## SrPb3Ge2Se8 (C2)
PET-OMAD-S (machine-learned potential) results
formation enthalpy: -0.6 eV per atom

## (100) CuAl2-type FeGe2 surface, slab thickness = 5.8 Å
hybrid DFT (HSE06) results
maximum atom-resolved spin moment: 2.714 μB

## In5Se (Cm, No. 8)
SOGGA results
calculated band gap: 0.0 eV

## Ca6Sn2O (P-3m1, No. 164), neutral helium at an interstitial site (He_i), pure-element reservoirs, 27-atom supercell
DFT-PBEsol results
E_form: 1.6 eV

## (100) AuSnSb2 surface (Cmmm, No. 65), slab thickness = 5.9 Å
WC results
remark: doubtful
mean density of states in a window of roughly ±0.2 eV centred on E_F: 0.498 states/eV per atom

## GaSF (R3m), sheet, 3 layers
r²SCAN+D3(BJ) results
remark: doubtful
work function Φ: 2.9 eV

## ScPS4, titanium replacing scandium (Ti_Sc) in a sheet, 1/6 substitution
hybrid DFT (HSE06) results
E_vac − E_VBM: 6.6 eV

## ZrCu2Ga (Fm-3m, No. 225), silicon replacing gallium (Si_Ga), 1/8 substitution
DFT (r2SCAN) results
mean density of states in a window of roughly ±0.4 eV centred on E_F: 0.291 states/eV per atom

## Ba2CaAu (P4/mmm), Cu substituting for Au, 1 in 8
DFT (r2SCAN) results
cell length a: 4.042 Å
c: 10.42 Å
avg. dopant–NN distance (8 neighbors): 3.419 Å
volume change per atom: -0.324 %

## Ga6PSb2As3 (P1)
hybrid DFT (HSE06) results
alloy formation enthalpy from the C2 parent compounds Ga6PAs5 and Ga6PSb5: 15.98 meV per atom

## CaSnO3 (P21/c, No. 14), neutral calcium vacancy (V_Ca), pure-element reservoirs, 40-atom supercell
DFT (r2SCAN) results
remark: doubtful: it includes the strain energy of another functional's geometry
E_form: 9.9 eV

## AuCoS2 (P2/c, No. 13), neutral sulfur antisite on the gold site (S_Au), pure-element reservoirs, 32-atom supercell
hybrid DFT (HSE06) results
remark: doubtful: it includes the strain energy of another functional's geometry
E_form: 1.3 eV

## Sn2PtS6 (C2/m, No. 12)
r²SCAN+D3(BJ) results
cell length a: 13.12 Å
unit cell dimension b: 3.623 Å
c: 8.419 Å

## (100) Sr2CuCrO3S surface (P4/nmm, No. 129), slab thickness = 3.9 Å
DFT-PBEsol results
E_vac − E_VBM: 1.8 eV

## RbKLi2Se2 (P4mm, No. 99), chlorine replacing selenium (Cl_Se) (site 2 of 2), 1/8 substitution
DFT (r2SCAN) results
cell length a: 4.520 Å
c: 7.896 Å
volume change per atom: 5.101 %

## delafossite CuGaO2 (R-3m), (10-10) surface, 6.0 Å film
SevenNet-0 (machine-learned potential) results
specific surface energy: 1.3 J m-2

## SrMg6Ag2 (P4/mmm, No. 123), potassium replacing strontium (K_Sr), 1/4 substitution
LAK results
remark: doubtful: it includes the strain energy of another functional's geometry
substitution energy: 1.1 eV

## HfZr3S8 (R-3m, No. 166)
rev-vdW-DF2 results
minimum optical phonon frequency ω_min at the Γ point (imaginary modes negative): 52.66 cm^-1

## W2V2S5Se3 (P3m1, No. 156), phosphorus replacing sulfur (P_S) (site 1 of 5), 6.67% P-doped
PBEsol+DMFT results
largest persistent d-electron local moment in the paramagnet: 0.542 μB
largest instantaneous d-electron local moment: 1.846 μB

## In5N4P (R3m, No. 160)
DFT (LDA) results
formation enthalpy: -0.2 eV per atom

## SrCaZnP2 (Cmc21, No. 36), barium replacing strontium (Ba_Sr), 1/6 substitution
DD-RSH-CAM results
calculated largest gap near E_F: 1.569 eV
calculated HOMO-LUMO energy gap ΔE_HL: 1.569 eV

## (100) LaZrTe3 surface (C2/m, No. 12), slab thickness = 12.6 Å
N12 results
work function Φ: 3.5 eV

## Ni3RhAl8 (Pm-3m, No. 221)
DFT (r2SCAN) results
mass per unit volume: 4.471 g/cm3
average nearest-neighbor distance: 2.453 Å
cell length a: 5.685 Å
average distance d_avg from Rh to the 8 nearest atoms: 2.504 Å
average distance d_avg from Ni to the 8 nearest atoms: 2.448 Å

## Ba2CuGe3 (Fmmm)
rev-vdW-DF2 results
mean density of states in a window of roughly ±0.4 eV centred on E_F: 0.378 states/eV per atom